Calculated properties

Crystal  Space group  Functional  Formation enthalpy [eV per atom]
LaB2C2  P4/mbm, tetragonal  DFT-PBEsol  -0.47